Simulation summary

WC run on low cristobalite (SiO2) (remark: doubtful: it includes the strain energy of another functional's geometry) finished: total energy with respect to the C2221 structure = -1.44 meV/atom